Calculations on Rb₄MgAs₂ (R3̄m, #166) with r2SCAN+rVV10 yield a magnitude of C_Q(As) of 24.8 MHz and an As NQR frequency ν_NQR (highest line) of 12.4 MHz.
With r2SCAN+rVV10, we obtain for Rb₃Bi₃US₈ (R3̄m, #166) a magnitude of C_Q(Bi) of 73.7 MHz and a Bi NQR frequency ν_NQR (highest line) of 11.5 MHz.
With DFT (r2SCAN), we obtain for MnAu₅Bi (P4/mmm, #123) a magnitude of C_Q(Bi) of 116 MHz and a Bi NQR frequency ν_NQR (highest line) of 19.3 MHz.
With r2SCAN+rVV10, we obtain for CsNaHfSe3 (Cmcm) a magnitude of C_Q(Na) of 0.506 MHz, a Na NQR frequency ν_NQR (highest line) of 0.269 MHz, a main component V_zz of the EFG tensor at Hf of 9.13 ×10²¹ V/m², a quadrupole asymmetry parameter for hafnium of 0.34, a magnitude of C_Q(Hf) of 744 MHz and a Hf NQR frequency ν_NQR (highest line) of 157 MHz.
With DFT (r2SCAN), we obtain for Sm₈CoGa₃ (P6₃mc, #186) a magnitude of C_Q(Ga) of 12.7 MHz and a Ga NQR frequency ν_NQR (highest line) of 7.10 MHz.
With r2SCAN+rVV10, we obtain for RbGdHgSe₃ (Cmcm, #63) a magnitude of C_Q(Gd) of 245 MHz and a Gd NQR frequency ν_NQR (highest line) of 123 MHz.
Calculations on CdSnSbP (Cc, #9) with r2SCAN+rVV10 yield a magnitude of C_Q(Sb) of 347 MHz, a Sb NQR frequency ν_NQR (highest line) of 97.8 MHz, a main component V_zz of the EFG tensor at P of -5.64 ×10²¹ V/m² and a quadrupole asymmetry parameter for phosphorus of 0.89.
Calculations on Sc2Hf3TaN6 (C2/m) with DFT (r2SCAN) yield a magnitude of C_Q(Ta) of 211 MHz and a Ta NQR frequency ν_NQR (highest line) of 44.2 MHz.